DFT results

AlN, N monovacancy adjacent to a Zn substitutional on Al (V_N–Zn_Al), charge -1, spin 1/2, about Cs symmetry, nucleus: N with 4 Al at 1.87 to 1.89 Å, 1.88 Å from the atom with the most spin by r²SCAN on HSE06 geometries (remark: in a test radical the isotropic part was over 25% off the all-electron value) → ¹⁴N isotropic hyperfine coupling constant 22.7 MHz, dipolar hyperfine coupling T of ¹⁴N (A∥ = A_iso + 2T) 2.27 MHz
BN [F-43m], Fe substitutional on B (Fe_B), charge 0, spin 5/2, about Td symmetry, nucleus: N with 4 B at 1.54 to 1.57 Å, 3.98 Å from the atom with the most spin, mean of 12 alike by HSE06 → ¹⁴N isotropic hyperfine coupling constant 0.80 MHz, dipolar hyperfine coupling T of ¹⁴N (A∥ = A_iso + 2T) 0.21 MHz, ¹⁴N nuclear quadrupole coupling constant -0.34 MHz, electric field gradient asymmetry parameter 0.10, integrated spin magnetization in the atom's Voronoi volume 0.011 electrons, site-projected net spin of s character (PAW sphere) 0.001 electrons